Computed values

A Ti dopant on a Ga site in hexagonal gallium(III) nitride (charge 0, spin 1/2, about Cs symmetry, nucleus: Ga with 4 N at 1.94 to 1.95 Å, 3.2 Å from the atom with the most spin, mean of 2 alike) was studied in PBEsol on HSE06 geometries (remark: the isotropic part lacks core polarization), where its A_iso(⁶⁹Ga) equals 66.2 MHz and its axial hyperfine coupling constant b of ⁶⁹Ga (with A∥ = a + 2b) equals 1.50 MHz.